Computed values

Task: estimate the harmonic transition-state theory on optB88-vdW//rev-vdW-DF2 result for the elementary step cyclo[C(CH$_{2}$CH$_{3}$)(O)CHCHCHCH]* → cyclo[C(CH$_{2}$CH$_{3}$)(O)CHCCHCH]* + H* on the Rh(211) surface (remark: the same calculation in rev-vdW-DF2 missed its lab check on barriers).
Answer: 200 °C forward rate constant, log10(k/s⁻¹) 4.6, 300 °C forward rate constant, log10(k/s⁻¹) 6.1, 400 °C forward rate constant, log10(k/s⁻¹) 7.2 and log10 of the reverse rate constant in s⁻¹ at 300 °C, per site at unit coverages 7.3